Calculated properties

- monoclinic Mn₃Ni₂O₈ (C2/m, no. 12): DFT (PBE) crystal density 5.25 g/cm3, formation energy ΔE_cp relative to the most competing phases 37 meV atom⁻¹, cohesive energy per atom 4.94 eV/atom
- monoclinic RuLaBa₂O₆ (C2/m, no. 12): DFT (PBE) crystal density 6.37 g/cm3, formation energy ΔE_cp relative to the most competing phases -22 meV atom⁻¹, cohesive energy per atom 5.73 eV/atom
- AgHgSbSe3 (Cmc21): hybrid DFT (HSE06) calculated energy band gap 1.01 eV
- monoclinic Pb₃PO₂F₇ (Pm, no. 6): r²SCAN+rVV10 cell volume per atom 14.5 Å³ per atom